Calculated properties

formula; symmetry; method; remark; result
WMo4S4Se6; Cm; MACE-MPA-0+D3(BJ) (machine-learned potential); -; "VRH shear modulus G 39.70 GPa; Hill Young's modulus E_H 99.28 GPa; VRH Poisson's ratio 0.250"
KGeF2Cl; P21/m; DFT (PBEsol); -; "VRH shear modulus G 6.08 GPa; Hill Young's modulus E_H 15.62 GPa; VRH Poisson's ratio 0.285; polycrystalline P-wave velocity 2.655 km s⁻¹; polycrystalline transverse sound velocity 1.455 km s⁻¹; θ_D from elastic constants 173.9 K"
Cu2In2TeSeS2; P1; r2SCAN meta-GGA; -; "VRH shear modulus G 23.41 GPa; Hill Young's modulus E_H 62.26 GPa; ω_max(Γ) of the simulation cell 327.1 cm-1; enthalpy of mixing ΔH_mix from the P1 end members CuInSeS and CuInTeS 4.786 meV atom⁻¹; VRH Poisson's ratio 0.330; polycrystalline P-wave velocity 4.134 km s⁻¹"
hexagonal La2O3; -; MACE-MPA-0 (machine-learned potential); -; "VRH shear modulus G 33.45 GPa; Hill Young's modulus E_H 90.83 GPa; elastic stiffness coefficient c11 182.7 GPa; elastic stiffness coefficient c12 110.9 GPa; elastic stiffness coefficient c13 71.60 GPa; elastic stiffness coefficient c33 122.9 GPa"
La2Ir2Cu; Immm; PET-MAD-S 1.6 (machine-learned potential); -; "VRH shear modulus G 25.19 GPa; Hill Young's modulus E_H 69.60 GPa; VRH Poisson's ratio 0.382; polycrystalline P-wave velocity 3.381 km s⁻¹; polycrystalline transverse sound velocity 1.479 km s⁻¹; θ_D from elastic constants 180.4 K"
La3Co3Sb; P6_3/m; SevenNet-0 (machine-learned potential); -; "VRH shear modulus G 14.65 GPa; Hill Young's modulus E_H 40.03 GPa; elastic stiffness coefficient c11 58.52 GPa; elastic stiffness coefficient c12 42.27 GPa; elastic stiffness coefficient c13 38.25 GPa; elastic stiffness coefficient c33 103.2 GPa"
FrK2AgAu2Bi2; C2/m; r2SCAN meta-GGA; -; "VRH shear modulus G 10.17 GPa; Hill Young's modulus E_H 25.95 GPa; enthalpy of mixing ΔH_mix from the R-3m end members FrK2Au3Bi2 and FrK2Ag3Bi2 -7.318 meV atom⁻¹; VRH Poisson's ratio 0.276; polycrystalline P-wave velocity 2.099 km s⁻¹; polycrystalline transverse sound velocity 1.168 km s⁻¹"
Ta3NbAu2; Fmm2; MACE-MPA-0 (machine-learned potential); doubtful: it relaxed to a cell whose proportions differ from the given one's by over 8%; "VRH shear modulus G 33.17 GPa; Hill Young's modulus E_H 93.84 GPa; ω_max(Γ) of the simulation cell 196.5 cm-1; enthalpy of mixing ΔH_mix from the I4/mcm end members Nb2Au and Ta2Au -11.08 meV atom⁻¹; VRH Poisson's ratio 0.414; polycrystalline P-wave velocity 3.827 km s⁻¹"
MnFe3Co2Ni4; Pmm2; SevenNet-0 (machine-learned potential); -; "VRH shear modulus G 62.85 GPa; Hill Young's modulus E_H 166.3 GPa; ω_max(Γ) of the simulation cell 285.8 cm-1; enthalpy of mixing ΔH_mix from the Pmmm end members MnFe5Ni4 and MnCo5Ni4 1.613 meV atom⁻¹; VRH Poisson's ratio 0.323; polycrystalline P-wave velocity 5.230 km s⁻¹"
FeCoNi3; P3m1; PET-OMat-S (machine-learned potential); -; "VRH shear modulus G 76.00 GPa; Hill Young's modulus E_H 196.9 GPa; elastic stiffness coefficient c11 288.6 GPa; elastic stiffness coefficient c12 133.1 GPa; elastic stiffness coefficient c13 75.17 GPa; elastic stiffness coefficient c33 301.8 GPa"
Cd4SnGe3As8; C2; PET-MAD-S 1.6 (machine-learned potential); -; "VRH shear modulus G 27.49 GPa; Hill Young's modulus E_H 71.40 GPa; ω_max(Γ) of the simulation cell 256.7 cm-1; enthalpy of mixing ΔH_mix from the I-42d end members CdSnAs2 and CdGeAs2 5.569 meV atom⁻¹; VRH Poisson's ratio 0.298; polycrystalline P-wave velocity 4.163 km s⁻¹"
La3CBi; Pm-3m; MACE-MPA-0 (machine-learned potential); -; "VRH shear modulus G 23.34 GPa; Hill Young's modulus E_H 61.00 GPa; elastic stiffness coefficient c11 85.45 GPa; elastic stiffness coefficient c12 36.24 GPa; elastic stiffness coefficient c44 22.53 GPa; VRH Poisson's ratio 0.307"
MgSc6Ir5; Immm; SevenNet-0 (machine-learned potential); -; "VRH shear modulus G 27.86 GPa; Hill Young's modulus E_H 78.33 GPa; VRH Poisson's ratio 0.406; polycrystalline P-wave velocity 4.213 km s⁻¹; polycrystalline transverse sound velocity 1.678 km s⁻¹; θ_D from elastic constants 217.8 K"
Sb4SeTe5; R3m; PET-MAD-S 1.6+D3(BJ) (machine-learned potential); -; "VRH shear modulus G 19.74 GPa; Hill Young's modulus E_H 49.61 GPa; elastic stiffness coefficient c11 66.36 GPa; elastic stiffness coefficient c12 19.82 GPa; elastic stiffness coefficient c13 22.51 GPa; elastic stiffness coefficient c33 46.60 GPa"
Mg5Ag4Zn; P4/mmm; PET-OMat-S (machine-learned potential); -; "VRH shear modulus G 26.87 GPa; Hill Young's modulus E_H 70.10 GPa; elastic stiffness coefficient c11 75.17 GPa; elastic stiffness coefficient c12 51.84 GPa; elastic stiffness coefficient c13 51.97 GPa; elastic stiffness coefficient c33 75.68 GPa"
Ti2RhPtGa2; P-6m2; PET-OMat-S (machine-learned potential); -; "VRH shear modulus G 42.52 GPa; Hill Young's modulus E_H 116.8 GPa; elastic stiffness coefficient c11 275.9 GPa; elastic stiffness coefficient c12 143.4 GPa; elastic stiffness coefficient c13 92.55 GPa; elastic stiffness coefficient c33 208.8 GPa"
Ga3AlP2NAs; Pm; r2SCAN meta-GGA; -; "VRH shear modulus G 56.59 GPa; Hill Young's modulus E_H 141.9 GPa; enthalpy of mixing ΔH_mix from the Pm end members Ga3AlP3As and Ga3AlN3As 114.3 meV atom⁻¹; VRH Poisson's ratio 0.254; empirically predicted hardness H_V 8.545 GPa; polycrystalline P-wave velocity 6.263 km s⁻¹"
K2AgSb; Cmcm; r2SCAN meta-GGA; -; "VRH shear modulus G 9.90 GPa; Hill Young's modulus E_H 25.42 GPa; VRH Poisson's ratio 0.283; polycrystalline P-wave velocity 2.964 km s⁻¹; polycrystalline transverse sound velocity 1.629 km s⁻¹; θ_D from elastic constants 166.5 K"
GaSiGe2C3N; Pm; HSE06 hybrid DFT; -; "VRH shear modulus G 158.3 GPa; Hill Young's modulus E_H 377.4 GPa; enthalpy of mixing ΔH_mix from the Pm end members GaSi3C3N and GaGe3C3N 18.74 meV atom⁻¹; VRH Poisson's ratio 0.192; empirically predicted hardness H_V 23.91 GPa; polycrystalline P-wave velocity 8.796 km s⁻¹"
Zn4Si3GeO12; P-1; rigid-ion Morse (force field); -; "VRH shear modulus G 117.4 GPa; Hill Young's modulus E_H 302.0 GPa; ω_max(Γ) of the simulation cell 929.5 cm-1; enthalpy of mixing ΔH_mix from the Pnma end members ZnGeO3 and ZnSiO3 3.321 meV atom⁻¹; VRH Poisson's ratio 0.286; polycrystalline P-wave velocity 8.225 km s⁻¹"
MnRu5Ga4; P4/mmm; PET-OMat-S (machine-learned potential); -; "VRH shear modulus G 88.22 GPa; Hill Young's modulus E_H 229.6 GPa; elastic stiffness coefficient c11 283.1 GPa; elastic stiffness coefficient c12 150.1 GPa; elastic stiffness coefficient c13 145.2 GPa; elastic stiffness coefficient c33 287.1 GPa"
CoPd5Cu6Sn4; Fmmm; PET-OMat-S (machine-learned potential); -; "VRH shear modulus G 31.00 GPa; Hill Young's modulus E_H 85.83 GPa; ω_max(Γ) of the simulation cell 209.9 cm-1; enthalpy of mixing ΔH_mix from the Pmmm end members Co3Cu3Sn2 and Pd3Cu3Sn2 16.05 meV atom⁻¹; VRH Poisson's ratio 0.385; polycrystalline P-wave velocity 4.085 km s⁻¹"
Sr2Pb4Te3Se3; C2/m; MACE-MPA-0 (machine-learned potential); -; "VRH shear modulus G 20.80 GPa; Hill Young's modulus E_H 52.75 GPa; ω_max(Γ) of the simulation cell 160.5 cm-1; enthalpy of mixing ΔH_mix from the P-3m1 end members SrPb2Te3 and SrPb2Se3 16.41 meV atom⁻¹; VRH Poisson's ratio 0.268; polycrystalline P-wave velocity 3.136 km s⁻¹"
YScRhPd; Imm2; PET-MAD-S 1.6 (machine-learned potential); -; "VRH shear modulus G 32.00 GPa; Hill Young's modulus E_H 87.02 GPa; enthalpy of mixing ΔH_mix from the Fm-3m end members Sc2RhPd and Y2RhPd 36.64 meV atom⁻¹; VRH Poisson's ratio 0.359; polycrystalline P-wave velocity 4.410 km s⁻¹; polycrystalline transverse sound velocity 2.065 km s⁻¹"
Zr4Se3S; I4mm; MACE-MPA-0 (machine-learned potential); -; "VRH shear modulus G 40.66 GPa; Hill Young's modulus E_H 100.4 GPa; ω_max(Γ) of the simulation cell 218.8 cm-1; enthalpy of mixing ΔH_mix from the P4/nmm end members ZrS and ZrSe 12.92 meV atom⁻¹; VRH Poisson's ratio 0.235; polycrystalline P-wave velocity 4.292 km s⁻¹"
AgCu2Al; Pmmn; EAM (force field); -; "VRH shear modulus G 26.57 GPa; Hill Young's modulus E_H 73.72 GPa; VRH Poisson's ratio 0.387; polycrystalline P-wave velocity 4.421 km s⁻¹; polycrystalline transverse sound velocity 1.897 km s⁻¹; θ_D from elastic constants 260.4 K"
NbVCo2; P4/mmm; PET-OMat-S (machine-learned potential); -; "VRH shear modulus G 68.73 GPa; Hill Young's modulus E_H 182.6 GPa; elastic stiffness coefficient c11 248.6 GPa; elastic stiffness coefficient c12 131.4 GPa; elastic stiffness coefficient c13 139.5 GPa; elastic stiffness coefficient c33 284.6 GPa"
Ti2TaNbC4; P4mm; MACE-MPA-0 (machine-learned potential); -; "VRH shear modulus G 206.3 GPa; Hill Young's modulus E_H 505.6 GPa; elastic stiffness coefficient c11 576.1 GPa; elastic stiffness coefficient c12 217.4 GPa; elastic stiffness coefficient c13 135.2 GPa; elastic stiffness coefficient c33 634.2 GPa"
Ca2La2Pd2CuAg; Cm; PET-OMat-S (machine-learned potential); -; "VRH shear modulus G 17.66 GPa; Hill Young's modulus E_H 47.17 GPa; ω_max(Γ) of the simulation cell 186.0 cm-1; enthalpy of mixing ΔH_mix from the Amm2 end members CaLaPdCu and CaLaPdAg 3.155 meV atom⁻¹; VRH Poisson's ratio 0.336; polycrystalline P-wave velocity 3.448 km s⁻¹"
Cd3Zn3S4Se2; C2; Stillinger-Weber (force field); -; "VRH shear modulus G 34.01 GPa; Hill Young's modulus E_H 87.62 GPa; VRH Poisson's ratio 0.288; polycrystalline P-wave velocity 4.833 km s⁻¹; polycrystalline transverse sound velocity 2.637 km s⁻¹; θ_D from elastic constants 307.1 K"
Li4AgCu; Amm2; PET-MAD-S 1.6 (machine-learned potential); -; "VRH shear modulus G 12.03 GPa; Hill Young's modulus E_H 32.22 GPa; ω_max(Γ) of the simulation cell 430.7 cm-1; VRH Poisson's ratio 0.340; polycrystalline P-wave velocity 3.664 km s⁻¹; polycrystalline transverse sound velocity 1.806 km s⁻¹"
Hf2Ti4PdSb; Pm; PET-OMat-S (machine-learned potential); -; "VRH shear modulus G 48.79 GPa; Hill Young's modulus E_H 128.7 GPa; ω_max(Γ) of the simulation cell 289.3 cm-1; enthalpy of mixing ΔH_mix from the Pm-3 end members Ti6PdSb and Hf6PdSb 20.62 meV atom⁻¹; VRH Poisson's ratio 0.319; polycrystalline P-wave velocity 4.566 km s⁻¹"